Computed values

formation of [Ag(C₂H₃N₃)₂]⁺ from [Ag(C₂H₃N₃)(H₂O)₂]⁺ and C₂H₃N₃ in water with loss of 2 H₂O, ligand, in any protonation state: 1,2,4-triazole / LC-ωPBE-D3(BJ)/SMD//B3LYP-D4 with no outer waters (remark: the same calculation in ωB97M-V/SMD missed its lab check; the method's mean absolute error on like measurements is 10.4 log units) / log K for binding at 25 °C 5.3
rhombohedral LaAlO3 (R-3c), N on O's site next to Si on Al's site, charge +4, C1 symmetry, local vibrational mode: the 2nd highest of 5 found about its light atoms / r²SCAN (remark: its lab check passed, but had no case like this) / harmonic vibrational frequency shift on substituting ³⁰Si for the defect's ²⁸Si -12.4 1/cm
SiH₃CH₃/Si-terminated TaSi₂(101̄2) with an Br precoverage of 7.9 nm⁻², lateral cell area: 1.53 nm² / RPBE//rev-vdW-DF2 (remark: the same calculation in rev-vdW-DF2 missed its lab check on clean surfaces; the surface itself rearranges; an adsorbed state may be short-lived; the layer has a lower arrangement that the search missed; may include a further rebuilding of the surface) / binding energy to the surface (negative if bound) 0.13 eV
amorphous In-Ga-Zn oxide (In:Ga:Zn = 1:1:4), Ga atom (bonded to 4 O; 2.78 Å from the defect) at an O vacancy holding two H (charge +2; as one H on metal and a hydroxyl; the missing O was bonded to 2 In and 2 Zn; nearest metals In at 1.9 Å, Zn at 2.1 Å, Zn at 2.2 Å, Ga at 3.1 Å and In at 3.2 Å) / r²SCAN (remark: not checked against measurements; a learned potential made the glass; without the cell's charged background, about 0.2 eV higher per unit of positive charge; with the core hole its sign may differ) / Ga 1s BE shift (initial state only) vs. mean Ga BE of the defect-free film 0.31 eV / initial-state Ga 1s core-level binding energy shift relative to the same atom in the defect-free structure 0.14 eV
near-interfacial oxygen vacancy in the SiO₂/Si(001) system, distance from interface 1 into the amorphous SiO₂: 1.1 Å / r²SCAN (remark: one site in one model; one charge is only metastable; the same calculation in HSE06 missed its lab check) / +2/0 trap level above the silicon valence band edge -0.89 eV / +1/0 trap level above the silicon valence band edge -2.05 eV
a-InGaZnO (In:Ga:Zn = 2:1:3), O atom (bonded to 1 In and 3 Zn at 1.93 to 2.19 Å), defect-free, melt-quenched sample 7 / HSE06 on r2SCAN geometries (remark: such values missed their lab check; a learned potential made the glass) / nuclear quadrupole coupling constant C_Q of ¹⁷O -1.99 MHz
Zn-doped GaP (F-43m, 6.25% of Ga sites substituted, 1.5×10²¹ cm⁻³), neutral dopants on a regular lattice, r2SCAN cell of the dopant-free crystal, SOC off / TASK on r2SCAN geometries (remark: the same calculation in HSE06 missed its lab check) / hole conductivity effective mass 0.468 m_e / unscreened plasma energy ħω_p 2.13 eV
adsorbate-free Ta(110), surface Ta atom (bonded to H and 10 Ta, and to C and Ga of the adsorbate; 0.1 Å above the adsorbate-free surface's top heavy atom) beside reacted GaMe3 (split into CH3Ga (on Ta) and 2 × CH3 (on Ta)), surface concentration Γ = 0.81 nm⁻² / PBEsol ΔSCF on r2SCAN+rVV10 geometries (remark: its lab check passed, but had no case like this; other products may be lower) / Ta 4f7/2 core-level binding energy relative to EF (calibrated against one experimental peak) 21.94 eV / XPS chemical shift of Ta 4f7/2 from the substrate component 0.38 eV
Al3 Ru2 (I4/mmm), Be diffusing by the vacancy mechanism, on the Al sublattice, in a pair with one Al vacancy / r²SCAN / Bader charge on Be in the most stable configuration 1.43 e / m_Be, lowest-energy state 0 Bohr magnetons / ground-state relaxation volume -11.7 Å³ / shortest Be-Ru distance in the lowest-energy state 2.38 Å / shortest Be-Al distance in the lowest-energy state 2.62 Å
Au (Fm-3m), Li on Au's site / PBEsol on r2SCAN geometries (remark: not checked against measurements) / Li defect formation energy (reference: elemental bulk Li) -1.36 eV
CH₂N(CH₂)CH₂ on Pt(111) / optB88-vdW//rev-vdW-DF2 (remark: the same calculation in rev-vdW-DF2 missed its lab check) / E_f [CH₄(g)/NH₃(g)/H₂(g) reference] 1.95 eV
a-Ga-Zn-O (cation ratio Ga:Zn = 5:1), O atom (neighbours Ga at 1.75 Å (which has 4 O), Ga at 1.79 Å (5 O)), defect-free quenched configuration #4, spectral broadening 1 eV, measured ZnO peak used as the energy calibration standard / r2SCAN with a full core hole (remark: not checked against measurements; a learned potential made the glass) / absolute height of the 1st of 4 peaks in the oxygen K-edge absorption spectrum 0.70 Mb / X-ray absorption cross-section σ at the 2nd of 4 O K-edge peaks 0.71 Mb / O K-edge XANES peak cross-section (peak 3 of 4) 0.91 Mb / oxygen K-edge X-ray absorption cross section at peak 4 of 4 0.43 Mb
shorted metal-ferroelectric-metal structure of Pca2_1 HfO₂(001) with B-terminated ZrB₂(0001) as top and bottom electrodes, sharp-interface monodomain model, 8 cation planes, ZrB₂ (AlB₂ prototype) strained to the film's in-plane cell, cubic fluorite reference for P / LDA on r2SCAN+rVV10 geometries (remark: the same calculation in HSE06 missed its lab check) / electron Schottky barrier height with polarization pointing toward the interface 3.02 eV / p-type Schottky barrier with polarisation pointing towards the interface 1.39 eV
the reaction MoCp(CO)2(NO)* + O* → Mo(cyclo[CCHCHCHCH])(CO)2(NO)* + OH* on Mo(110) precovered with 4.6 O per nm², 1.75 nm² cell / optB88-vdW//rev-vdW-DF2 (remark: the same calculation in rev-vdW-DF2 missed its lab check on clean surfaces' barriers; the barrier may be too high, as the path starts above the reactants' lowest state; the clean surface's cell may differ in width) / change in apparent activation energy relative to the clean surface, both measured from the gas phase 0.67 eV
low-density a-InGaZnO₄ model with ρ = 5.53 g·cm⁻³, O atom (bonded to 2 In, 1 Ga and 1 Zn; 3.93 Å from the defect) at an O vacancy with one H 2.7 Å away (charge -1; as H on metal; the missing O was bonded to 2 In and 1 Zn; the metals nearest to the vacant site are Zn at 1.7 Å, In at 1.7 Å, In at 2.3 Å, Zn at 3.2 Å and In at 3.3 Å) / r²SCAN (remark: such values missed their lab check; a learned potential made the glass; metals trap two of the electrons, and in HSE06 such forms are almost never as stable as charge +1) / nuclear quadrupole coupling constant C_Q of ¹⁷O 1.42 MHz / asymmetry parameter of the nuclear quadrupole interaction 0.43
a-InGaZnO (In:Ga:Zn = 2:3:1), H atom (of a hydroxyl; nearest O at 0.973 and 2.18 Å; its O has Zn at 2.08 Å (which has 5 O), In at 2.23 Å (6 O), In at 2.28 Å (7 O)) at interstitial H (charge +1; as a hydroxyl; nearest metals Zn at 2.5 Å, In at 2.7 Å, Zn at 2.7 Å, In at 2.8 Å and Ga at 3.1 Å) / LAK on r2SCAN geometries (remark: such values missed their lab check, which had only other elements; a learned potential made the glass; includes a lasting rearrangement of the glass) / NQCC C_Q for ²H 0.275 MHz / asymmetry parameter of the nuclear quadrupole interaction 0.03
a-Ga-Zn-O (cation ratio Ga:Zn = 1:2), O atom (bonded to 1 Ga and 3 Zn; 3.19 Å from the defect) at interstitial H (charge -1; as H on metal; nearest metals Zn at 1.6 Å, Zn at 1.7 Å, Zn at 2.9 Å, Zn at 3.1 Å and Ga at 3.2 Å) / HSE06 on r2SCAN geometries (remark: such values missed their lab check; a learned potential made the glass; usually not the lowest form at this charge; the sign means little, as η is near 1) / nuclear quadrupole coupling constant C_Q of ¹⁷O -2.52 MHz
the aqueous cleavage of the Ge-O bond of Ge(OH)3-OGe(OH)3 (a cluster model of GeO2) by acid hydrolysis with H3O⁺, no further explicit waters, etchant at 1 mol/L, associative path / PBE0-D3(BJ)/SMD//B3LYP-D4 (remark: this method missed its lab check; the change with temperature is unreliable; with so few waters the barrier may be far off) / decadic logarithm of the Eyring–Polanyi rate per bond in s⁻¹ at 80 °C with etchant at 1 mol dm⁻³ 3.0 / decadic logarithm of the Eyring–Polanyi rate per bond in s⁻¹ at 160 °C with etchant at 1 mol dm⁻³ 4.9
β-Si₃N₄(0001) surface with 6.0 OH and 6.0 NH groups per nm², C atom (in C11H24HfN3; bonded to 3 H and N; one of 6 alike) of reacted HfCp(NMe2)3 (turned into C11H24HfN3 (with H from the slab, on O)), surface concentration Γ = 0.67 nm⁻² / r2SCAN ΔSCF on r2SCAN+rVV10 geometries (remark: not checked against measurements; the surface is metastable, as it has a lower form; other products may be lower) / C 1s core-level shift relative to C bonded to 3 H and one N in gas-phase CpHf(NMe2)3 -0.03 eV / initial-state C 1s binding-energy shift vs. C bound to 3 H and N in gas-phase CpHf(NMe2)3 0.76 eV / final-state contribution to the C 1s core-level shift relative to C bonded to 3 H and N in gas-phase HfCp(NMe2)3 -0.79 eV
gaseous CrCp(CO)2(NO), name: dicarbonyl(cyclopentadienyl)(nitrosyl)chromium / binary-encounter-Bethe (BEB) theory on G0W0 levels//ωB97X-D3(BJ) (remark: not checked against measurements) / σ_max (total electron-impact ionization) 24.9 Å² / incident electron energy at maximum ionization cross section 84 eV
amorphous Al2O3 with 7.2 OH per nm², O atom (in a molecule with no bond to the surface; bonded to C; one of 3 alike) of intact adsorbed tricarbonyl(2,3-dimethylbutadiene)ruthenium, coverage 0.90 per nm² / HSE06 ΔSCF on r2SCAN+rVV10 geometries (remark: not checked against measurements; one small patch, and a learned potential made the glass; the surface is metastable, as it has a lower form) / core-level O 1s binding-energy shift (relative to O bonded to C in gaseous Ru(dmbd)(CO)3) -0.12 eV
a-Ga-Zn-O (cation ratio Ga:Zn = 1:1), O atom (bonded to 2 Ga and 1 Zn; 3.17 Å from the defect) (the lower in coupling of 2 such) at an O vacancy (charge +2; the missing O was bonded to 2 Ga and 1 Zn; nearest metals Ga at 1.9 Å, Zn at 2.0 Å, Ga at 2.7 Å, Ga at 3.3 Å and Zn at 3.4 Å) / HSE06 on r2SCAN geometries (remark: such values missed their lab check; a learned potential made the glass) / nuclear quadrupole coupling constant C_Q of ¹⁷O 5.49 MHz
baddeleyite (ZrO₂), Si–Si complex (Si_Zr–Si_Zr), charge +1, C1 symmetry, local vibrational mode: the 2nd highest of 3 / PBEsol at r2SCAN's lattice (remark: its lab check passed, but had no case like this) / harmonic vibrational frequency (72-site supercell, single k-point) 871 1/cm
zinc-blende Ge₀.₅Si₀.₅, O-on-Ge substitution (O_Ge), q=-1, 1 unpaired electron, O off its site, interstitial-plus-vacancy-like, ordered cell, phonon–free-carrier scattering off, defect density 1×10²⁰ cm⁻³ / HSE06 (partly with r2SCAN force constants) + T-matrix and Boltzmann transport (remark: the same calculation in r2SCAN missed its lab check on dopants that give free carriers; leaves out scattering by the defect's spin or reorientation; from a small supercell, whose images affect the defect strongly; the real, disordered material conducts heat much less well) / mode-averaged phonon-defect scattering rate at ν = 0.5 THz 0.076 ns⁻¹ / mode-averaged phonon-defect scattering rate at ν = 1 THz 1.4 ns⁻¹ / mode-averaged phonon-defect scattering rate at ν = 1.5 THz 11 ns⁻¹ / mode-averaged phonon-defect scattering rate at ν = 2 THz 82 ns⁻¹ / mode-averaged phonon-defect scattering rate at ν = 3 THz 110 ns⁻¹ / mode-averaged phonon-defect scattering rate at ν = 4 THz 110 ns⁻¹
a-In-Zn-O (cation ratio In:Zn = 5:1), In atom (bonded to 6 O at 2.12 to 2.27 Å), defect-free, melt-quenched sample 3 / HSE06 on r2SCAN geometries (remark: such values missed their lab check, which had only other elements; a learned potential made the glass) / ¹¹⁵In quadrupolar coupling constant C_Q 212 MHz
the gas-phase dissociation SbMe2Ph → SbMePh + CH3 / PBE0-D3(BJ)//ωB97X-D3(BJ) (remark: not checked against measurements) / bond dissociation energy (BDE) at 0 K 2.40 eV
dissociation of cyclo[C(CH₃)(SiH₂)CHCHCHCH]* into cyclo[C(CH₃)(SiH)CHCHCHCH]* and H* on Sc/Si-terminated ScSi(010) (c < a < b setting) / optB88-vdW//rev-vdW-DF2 (remark: the same calculation in rev-vdW-DF2 missed its lab check) / forward barrier Ea,fwd, referenced to the adsorbed reactant 0.61 eV
zircon-type ZrSiO₄, vacancy–F complex (V_O–F_O), net charge 0, electron spin 1/2, roughly Cs local symmetry / HSE (remark: this charge is never the stable one) / total net spin on fluorine atoms 0.06 electrons / total net spin on oxygen atoms 0.22 electrons / total net spin on silicon atoms 0.37 electrons / total net spin on zirconium atoms 0.35 electrons
bare Ge(100), with buckled dimers (p(2×2)), C atom (bonded to 3 H and C) of intact adsorbed Pt(MeCp)Me3, coverage 0.78 per nm² / PBEsol ΔSCF on r2SCAN+rVV10 geometries (remark: its lab check passed, but had no case like this; partly dissociated, with a bond stretched by over 18%; at best metastable, as a reacted form is lower) / C 1s core-level binding energy (CLBE, from the surface's pre-adsorption vacuum level, aligned to one measured peak) 289.74 eV
SiO₂/4H-SiC(11̄00) stack, Si dangling bond (backed by three C) with added H (charge +1; spin moment 1 μB; 0.5 Å into the amorphous SiO2 from the interface; nearest its centre are H at 0.7 Å, Si at 0.7 Å and O at 2.0 Å) in a stack / PBEsol on HSE06 geometries (remark: atoms' shifts narrowly missed their lab check; one small model of the interface; the defect has rebonded away from its first site) / defect-induced chemical shift of the silicon 2p binding energy (initial state, one atom, higher-valued of 2 environments at 3.3 Å from the defect centre) 0.55 eV / defect-induced initial-state C 1s CLS of a single atom at 3.4 Å from the centre of the defect 0.49 eV / defect-induced initial-state O 1s CLS of a single atom at 3.5 Å from the centre of the defect 0.61 eV / defect-induced ΔEB(Si 2p) (initial state, averaged over 2 atoms 3.8 Å from the defect center) 0.51 eV
adsorbate-free W(110), band of the bend of CH bonded to two C and Ru (mixed with the C-C stretch of CH bonded to two C and Ru; the 4th highest in wavenumber of 6 such; 2 modes per cell) at the reacting site after the step RuCp2 → Ru(C5H5)* + C5H5*, A_cell = 1.1 nm² / r2SCAN+rVV10 (remark: such values missed their lab check in r2SCAN+rVV10; the product may have lower forms) / lowest harmonic frequency in the band 1015 1/cm / position of the band's highest-lying mode in the harmonic approximation 1023 1/cm
a-InGaZnO (In:Ga:Zn = 3:2:1), Ga atom (bonded to 4 O; 2.47 Å from the defect) at interstitial H (charge +1; as a hydroxyl; nearest metals Ga at 2.5 Å, In at 2.7 Å, Zn at 2.8 Å, Ga at 3.1 Å and In at 3.1 Å) / LAK on r2SCAN geometries (remark: such values missed their lab check; a learned potential made the glass; includes a lasting rearrangement of the glass) / C_Q(⁷¹Ga) -11.8 MHz